First-principles data

MgCd2HgS4 (space group P3m1), on the lattice of MgCd2HgSe4 / PBE0 / calculated E_gap 2.13 eV
Zr6Ga2SO (space group Fm-3m) / SevenNet-0 (machine-learned potential) / frequency of the lowest Γ-point optical mode (negative values denote imaginary frequencies) -76.33 1/cm
PtCo2 (space group Cmcm), -3.6% uniaxial strain along [100], other dimensions held / PBEsol+DMFT / maximum long-time d-shell magnetic moment in the paramagnetic phase 0.865 μ_B / largest equal-time local magnetic moment of any d shell 1.652 μ_B / quasiparticle mass enhancement 1/Z 2.137
AuPd6Pt (space group P4/mmm) / PBEsol / electronic DOS in a window of about ±0.2 eV centered on the Fermi energy 1.880 states/eV per atom
PbFe5 (space group P-3m1), on the lattice of Fe5Ge / AM05 / magnetic moment per atom 1.82 μB per atom
Sr2NiTaO6 (space group Fm-3m), spins alternating (111) planes / r2SCAN / calculated E_gap 0.00 eV
ZrSe3 (space group P21/m), +1% biaxial strain in the (001) plane / r²SCAN+D3(BJ) / maximum first-shell Zr–neighbour separation r_max 2.906 angstrom / εzz (z normal to the (001) plane) -0.553 %
MnNiZn2 (space group I4/mmm), at 3 GPa / r2SCAN / c12 122.2 GPa / c13 125.9 GPa / c33 142.2 GPa / c44 110.3 GPa / maximum local spin moment 3.723 μ_B / isotropic Poisson ratio (VRH) 0.330
Co3Nb2 (space group I4/mmm), on the lattice of Nb2Ru3 / PBEsol / magnetic moment per atom 0.28 μB per atom
Ag3AsS4 (space group Pmn21) / HSE06 / calculated E_gap 1.72 eV
C4H6S (space group C2/c) / LDA / volume per atom 9.1 Å³ per atom
ScInO3 (space group R3m) / LAK / CBM effective mass 0.32 m₀